First-principles data

formula	space group	method	remark	calculated band gap [eV]	experiment
TbBiCl6	C2	r2SCAN+rVV10	4f levels left out	4.49	-
ordered Sr₀.₅Ca₀.₅TiO₃	Cmcm	hybrid DFT (HSE06)	-	3.58	-
La2Pd3Zn6	P-62m	DFT (r2SCAN)	-	0.00	-
Pb3MgBr8	R-3m	hybrid DFT (HSE06)	-	3.67	-
Ag₂Se	Fm3̄m	DFT (r2SCAN)	-	0.00	Ag2Se (P212121): band gap = 0.07 eV (approximate)
YPtAuGa₂	P4/nmm	DFT (r2SCAN)	-	0.00	-
Mg₂NH	I4₁/amd	hybrid DFT (HSE06)	-	3.72	-
La₂RhAu₃Al₄	P4̄m2	DFT (r2SCAN)	-	0.00	-
Na₈OBr₃Cl₃	R3̄m	hybrid DFT (HSE06)	-	3.78	-
Na₃MnCr₂S₆	C2/m	hybrid DFT (HSE06)	-	0.81	-
Co₂RhBr₈	C2/m	hybrid DFT (HSE06)	-	0.13	-
Fr₂TlTaO₄	Imm2	r2SCAN+rVV10	-	3.94	-